Calculated properties

Task: estimate the r2SCAN meta-GGA result for Nb2CN (P4/nmm, no. 129) (-0.8% uniaxial strain along [001]).
Answer: density of states within about 0.2 eV of the Fermi level 0.402 states/eV per atom, energy relative to the unstrained cell 1.546 meV/atom and uniaxial stress, positive in tension -5.200 GPa

Task: estimate the r2SCAN meta-GGA result for HfZrN2 (P4/mmm, no. 123) (+1.6% biaxial strain in the (001) plane, other dimensions held).
Answer: density of states within about 0.2 eV of the Fermi level 0.317 states/eV per atom, mean Fermi velocity 9.972 10⁵ m/s, energy relative to the unstrained cell 11.82 meV/atom and mean in-plane stress, positive in tension 9.990 GPa

Q: What does GGA-PBE give for HfNbSiO6 (Imm2) (on the lattice of HfNbTiO6)?
A: The density of states within about 0.2 eV of the Fermi level is 0.113 states/eV per atom.

Task: estimate the r2SCAN meta-GGA result for SiC (P-6m2, no. 187).
Answer: density of states within about 0.2 eV of the Fermi level 0.262 states/eV per atom, mean Fermi velocity 11.40 10⁵ m/s and energy relative to the wurtzite structure 1476 meV/atom

Q: What does PBE+D3(BJ) give for Ag7In3 (P3m1, no. 156)?
A: The density of states within about 0.2 eV of the Fermi level is 0.333 states/eV per atom.

Q: What does revPBE give for hcp Ag (P63/mmc) (started as hcp)?
A: The density of states within about 0.2 eV of the Fermi level is 0.287 states/eV per atom, the mean Fermi velocity is 13.46 10⁵ m/s and the energy relative to the fcc structure is 4.16 meV/atom.

Q: What does GGA-PBEsol give for HfTlAlP2 (P-4m2, no. 115) (on the lattice of HfTlAlAs2) (remark: doubtful: the k-mesh, or the interpolation on it, may be too coarse)?
A: The density of states within about 0.2 eV of the Fermi level is 0.698 states/eV per atom.

Task: estimate the r2SCAN meta-GGA result for Ba2Si3Ge (Imm2, no. 44).
Answer: density of states within about 0.2 eV of the Fermi level 0.303 states/eV per atom

Task: estimate the GGA-PBE result for Pt2Al3 (P-3m1, no. 164) (-2.4% biaxial strain in the (0001) plane).
Answer: density of states within about 0.2 eV of the Fermi level 0.167 states/eV per atom, energy relative to the unstrained cell 16.59 meV/atom and mean in-plane stress, positive in tension -7.042 GPa

Q: What does GGA-PBE give for L10 MnGa (+1.5% biaxial strain in the (001) plane)?
A: The density of states within about 0.2 eV of the Fermi level is 0.488 states/eV per atom, the mean Fermi velocity is 4.990 10⁵ m/s, the spin polarisation near the Fermi level is -29.97 %, the largest spin moment on one atom is 2.537 μB, the energy relative to the unstrained cell is 3.959 meV/atom and the mean in-plane stress, positive in tension is 3.139 GPa.

Q: What does GGA-PBE give for SnSi2CGe2 (Cm, no. 8) (-1.2% biaxial strain in the (001) plane) (remark: doubtful)?
A: The density of states within about 0.2 eV of the Fermi level is 0.190 states/eV per atom.

Task: estimate the r²SCAN+rVV10 result for MoSiC2 (R3m).
Answer: density of states within about 0.2 eV of the Fermi level 0.362 states/eV per atom and mean Fermi velocity 3.249 10⁵ m/s